Simulation summary

Q: What does r2SCAN give for Pd4MgY [F-43m]?
A: The formation energy is -0.70 eV/atom.

Q: What does r2SCAN give for Ni4Ca3Ge4 [I-43m]?
A: The formation energy is -0.57 eV/atom.